| Formula | Symmetry | Method | Mean plasma frequency [eV] |
|---|---|---|---|
| cubic La₄Ru₃ | I4̄3d | r2SCAN, from the Fermi surface | 0.87 |
| antiperovskite AlLa₃N | Pm3̄m | r2SCAN, from the Fermi surface | 3.29 |